First-principles data

Er in contact with CdZnTe2(001)
functional: r2SCAN
interface energy per unit area: -1.92 J/m2

P63/mmc NbSe2(0001) on P21/m V2O5(001)
functional: r²SCAN+rVV10
remark: this method failed a lab check: work of separation
work of separation W_sep: 0.264 J/m2

SnO2(100) [P4_2/mnm]/AlGaN2(010) [Pmc2_1] [wurtzite (10-10)] interface, lattice match 2
functional: r²SCAN+rVV10 with HSE06 band edges
valence band offset ΔEv (positive if lower in AlGaN2): -1.42 eV
conduction band offset ΔEc (positive if lower in AlGaN2): -2.96 eV

hafnium tin oxide (Hf2SnO6) [P4_2/mnm]
functional: r2SCAN
electronic part of the relative permittivity at the r²SCAN level: 4.24